Simulation summary

## Cs1 Sb2 Se6 [Fd-3m, no. 227]
LAK results
density of states within about 0.4 eV of the Fermi level: 0.453 states/eV per atom